Calculations on parallel bilayer MoSi$_2$N$_4$, AbBcBbA BcCaCcB → AbBcBbA CaAbAaC sliding (under a vertical pressure of 8 GPa, sites lettered from the bottom, anions in capitals) with optB86b-vdW (remark: not checked against measurements) yield a shear-type domain boundary energy (Frenkel-Kontorova) of 2.733 eV/nm, a tensile-type domain boundary energy (Frenkel-Kontorova) of 4.582 eV/nm and a Frenkel–Kontorova soliton width for a tensile wall of 6.71 nm.

With r2SCAN+rVV10, we obtain for WSSe bilayer sliding from AbA BcB to AbA CaC stacking, lower layer S-W-Se and upper layer Se-W-S from the bottom (under a vertical pressure of 1 GPa, sites lettered from the bottom, anions in capitals) (remark: not checked against measurements) a shear-type domain boundary energy (Frenkel-Kontorova) of 1.054 eV/nm, a tensile-type domain boundary energy (Frenkel-Kontorova) of 1.673 eV/nm and a Frenkel–Kontorova soliton width for a tensile wall of 6.29 nm.